Calculated properties

CuAgGeO3 [No. 25] by vdW-DF -> net magnetic moment μ 0.0 μ_B/atom
CsV3NbO9 [Pmn21] by PBE+U -> net magnetic moment μ 0.2 μ_B/atom
Y3Fe3Ge2Si [No. 194] by DFT (PBE) -> net magnetic moment μ 0.0 μ_B/atom
VNbO4 [Cmmm], -4.5% uniaxial strain along [100] by r2SCAN meta-GGA -> net magnetic moment μ 0.3 μ_B/atom
MnFePd3Ni3 [No. 115], -2% biaxial strain parallel to (001) by DFT (PBEsol) -> net magnetic moment μ 1.2 μ_B/atom
HfVO4 [No. 65], ε = +2.25% along [001], all other strain components zero by DFT (PBEsol) -> net magnetic moment μ 0.2 μ_B/atom
Mo3Fe3Sn2 [Amm2], +2.4% uniaxial strain along [001], other dimensions held by DFT (PBE) -> net magnetic moment μ 0.9 μ_B/atom
MnFeCoNi5 [No. 123], keeping the MnFePtNi5 lattice by WC (remark: doubtful) -> net magnetic moment μ 1.3 μ_B/atom